Simulation summary

When the initial uptake of tricarbonyl(cycloheptatriene)molybdenum with no inhibitor on bare Mo(110) as against amorphous TiO2 with 4.1 × 10¹⁴ OH/cm² (precursor at 10 Pa) is calculated with transition-state theory on rev-vdW-DF2//r2SCAN+rVV10 (no better than guessing on published processes) (remark: this method missed its lab check on sticking probabilities; first steps on ideal surfaces, not a film's selectivity; one patch of a glass that a learned potential made; the limits are for a further step that takes 1 s or no time; this approach missed its lab check on selectivity; uptake on Mo(110) may be too high), the lower bound on log10 of the ratio of uptake rates, Mo(110) to TiO2, at 150 °C is 4.5, the lower bound on log10 of the ratio of uptake rates, Mo(110) to TiO2, at 250 °C is 4.9, the lower bound on log10 of the ratio of uptake rates, Mo(110) to TiO2, at 350 °C is 5.2, the orders of magnitude by which uptake on Mo(110) is faster than on TiO2 at 150 °C, upper limit is 11.5, the orders of magnitude by which uptake on Mo(110) is faster than on TiO2 at 250 °C, upper limit is 13.0 and the orders of magnitude by which uptake on Mo(110) is faster than on TiO2 at 350 °C, upper limit is 12.4.

We ran r2SCAN-D4//PBE0-D3(BJ) on the gas-phase reaction SbCl2(NiPr2) → SbCl2 + NiPr2 (remark: not checked against measurements) and found that its bond strength as the dissociation enthalpy at T = 298 K is 209.9 kJ mol⁻¹.